Task: estimate the r²SCAN result for Hf2V3Ge4 in P21/c.
Answer: average Bader charge of Hf 1.44 e, average Bader charge of V 0.83 e and average Bader charge of Ge -1.35 e

Q: What does r2SCAN+rVV10 give for C22H32CuF2N4O6 in P-1?
A: The electron effective mass mn* (density of states) is 13 m0, the effective density of states in the conduction band at 300 K is 1.1e+21 per cm³, the separation between the lowest conduction band and the next one of the same spin is 0.99 eV, the separation between the spin-up and spin-down conduction band minima is 1.01 eV, the valence-band density-of-states effective mass is 11 m0 and the Nv at 300 K is 9.1e+20 per cm³.

Q: What does r2SCAN+rVV10 shifted to the HSE06 gap give for K4HCl3 in Cmmm?
A: The n (E ∥ a, λ = 589 nm) is 1.57, the refractive index at 589 nm for light polarized along b is 1.57 and the refractive index along the c axis at 589 nm is 1.58.

Q: What does r²SCAN give for Sr2Au6Al in Fm-3m?
A: The ħω_p is 5.73 eV, the rms Fermi velocity ⟨v_F²⟩^(1/2) is 10.3 ×10⁵ m/s and the ρ0 × λ is 15.9 ×10⁻¹⁶ Ω m².